DFT results

We ran r2SCAN+rVV10 on polar o-ZrO2 with 6.25% of the cations replaced by Gd and 1.56% of the O sites left vacant as compensation (Zr30Gd2O63 SQS supercell, one configuration, matched to the polar phase's (111) plane at +2% biaxial strain, own lowest-energy orientation) and found that its ECN(Gd) is 6.9, its average bond length of Gd is 2.337 angstrom, its ECN(Zr) is 6.5, its average bond length of Zr is 2.151 angstrom, its ECN(O) is 3.3 and its average bond length of O is 2.158 angstrom.
When polar o-Hf0.5Zr0.5O2 with 6.25% of the cations replaced by Gd and 1.56% of the O sites left vacant as compensation (Hf15Zr15Gd2O63 SQS supercell, one configuration, matched to the polar phase's (111) plane at +3% biaxial strain, own lowest-energy orientation) is calculated with r2SCAN+rVV10, the ECN(Gd) is 6.5, the average bond length of Gd is 2.320 angstrom, the ECN(Hf) is 6.5, the average bond length of Hf is 2.141 angstrom, the ECN(Zr) is 6.3 and the average bond length of Zr is 2.146 angstrom.
When P42/nmc-phase HfO2 whose cation sites are 6.25% Gd and whose O sites are 1.56% vacant, the vacancies compensating the dopant (Hf30Gd2O63 SQS supercell, one configuration, matched to the polar phase's (111) plane at 0% biaxial strain, own lowest-energy orientation) is calculated with r2SCAN+rVV10 (remark: the tetragonal cell is distorted, and is tetragonal only on average), the ECN(Gd) is 7.6, the average bond length of Gd is 2.341 angstrom, the ECN(Hf) is 6.6, the average bond length of Hf is 2.135 angstrom, the ECN(O) is 3.4 and the average bond length of O is 2.145 angstrom.